[r²SCAN+rVV10 with HSE06 band edges] hexagonal titanium(0001) on a hexagonal SrIn2P2(0001) substrate (remark: this method failed a lab check: a barrier's change between two metals on one substrate): E_c − E_F at the interface = 0.661 eV, E_F − E_v at the interface = 0.341 eV
[r²SCAN+rVV10 with HSE06 band edges] hexagonal carbon(0001) on a cubic beryllium selenide (100) substrate, lattice match 3 (remark: this method failed a lab check: a barrier's change between two metals on one substrate): E_c − E_F at the interface = 2.04 eV, E_F − E_v at the interface = 1.29 eV
[r²SCAN+rVV10 with HSE06 band edges] iridium(001)/tetragonal zirconia-type zirconia(101) interface: E_c − E_F at the interface = 2.35 eV
[r²SCAN+rVV10 with HSE06 band edges] face-centered cubic gold(110) on a β-BaCu4S3(011) substrate, lattice match 2 (remark: this method failed a lab check: a barrier's change between two metals on one substrate): E_c − E_F at the interface = 0.364 eV, E_F − E_v at the interface = 0.502 eV
[r²SCAN+rVV10 with HSE06 band edges] Fm-3m Ag(100) on Pmmm KAuO2(010) (remark: this method failed a lab check: a barrier's change between two metals on one substrate): E_c − E_F at the interface = 1.57 eV, E_F − E_v at the interface = 1.33 eV
[r²SCAN with HSE06 band edges] strontium deposited on cadmium telluride (110) (remark: this method failed a lab check: a barrier's change between two contacts on one III–V crystal; this method failed a lab check: a barrier's change between two nitrides or other such compounds on Si or Ge): E_c − E_F at the interface = -0.202 eV, E_F − E_v at the interface = 1.45 eV
[r²SCAN+rVV10 with HSE06 band edges] hexagonal rhenium(10-10) on a tetragonal copper gallium telluride (110) substrate (remark: this method failed a lab check: a barrier's change between two metals on one substrate): E_c − E_F at the interface = 0.660 eV, E_F − E_v at the interface = 0.540 eV
[r²SCAN+rVV10 with HSE06 band edges] Pnma Pd3B(010) on P21 HfZrO4(10-2) [ferroelectric hafnia (210)] (remark: this method failed a lab check: a barrier's change between two metals on one substrate): E_c − E_F at the interface = 2.24 eV, E_F − E_v at the interface = 3.47 eV
[r²SCAN with HSE06 band edges] niobium-germanium deposited on SiGe(110): E_c − E_F at the interface = 0.536 eV, E_F − E_v at the interface = 0.498 eV
[r²SCAN+rVV10 with HSE06 band edges] bct indium(101) on a tetragonal barium titanate (100) substrate (remark: this method failed a lab check: a barrier's change between two metals on one substrate): E_c − E_F at the interface = 0.0954 eV, E_F − E_v at the interface = 3.19 eV
[r²SCAN+rVV10 with HSE06 band edges] tetragonal Zr5Te4(110) on a cubic lead titanate (100) substrate (remark: this method failed a lab check: a barrier's change between two metals on one substrate): E_c − E_F at the interface = 0.0431 eV, E_F − E_v at the interface = 2.66 eV
[r²SCAN+rVV10 with HSE06 band edges] palladium(111)/lanthanum scandate (001) interface: E_c − E_F at the interface = 3.01 eV
[r²SCAN+rVV10 with HSE06 band edges] Fm-3m Au(100) on Fm-3m NaI(100) (remark: this method failed a lab check: a barrier's change between two metals on one substrate): E_c − E_F at the interface = 2.49 eV, E_F − E_v at the interface = 1.98 eV
[r²SCAN+rVV10 with HSE06 band edges] body-centered cubic niobium(110) on a chalcopyrite CuBS2(101) substrate (remark: this method failed a lab check: a barrier's change between two metals on one substrate): E_c − E_F at the interface = 1.28 eV, E_F − E_v at the interface = 1.46 eV
[r²SCAN with HSE06 band edges] Gd3Si5 deposited on zinc selenide (001) (remark: this method failed a lab check: a barrier's change between two contacts on one III–V crystal; this method failed a lab check: a barrier's change between two nitrides or other such compounds on Si or Ge; 4f levels left out): E_c − E_F at the interface = 0.805 eV, E_F − E_v at the interface = 1.49 eV
[r²SCAN+rVV10 with HSE06 band edges] tetragonal tungsten monoboride (001) on a rhombohedral molybdenum disulfide (0001) substrate (remark: this method failed a lab check: a barrier's change between two metals on one substrate): E_c − E_F at the interface = 0.375 eV, E_F − E_v at the interface = 1.04 eV